| Formula | Case | Functional | Remark | Indium-115 quadrupolar coupling C_Q [MHz] | EFG asymmetry parameter η |
|---|---|---|---|---|---|
| a-InGaZnO4 (low density, 4.75 g/cc) | In atom (bonded to 5 O at 2.03 to 2.20 Å), defect-free, melt-quenched sample 7 | DFT-r2SCAN | such values missed their lab check, which had only other elements; a learned potential made the glass | 163 | 0.57 |